Calculated properties

Compound & Space group & Case & Method & Result \\
\hline
CuLaZn2 & Cmcm & (021) surface plane, La termination above Zn & r2SCAN & Δz of surface La (positive away from the slab center) -0.07 angstrom \\
OPYZn & R-3m & (10-14) surface plane, ZnO termination above P & r2SCAN & Δz of surface O (positive away from the slab center) -0.27 angstrom; Δz of surface Zn (positive away from the slab center) -0.35 angstrom \\